Dy$_5$BS$_4$ (I4/m), (001) surface / RPBE / ΔE$_{ads}$ of undissociated N$_2$ at the RPBE level: -1.02 eV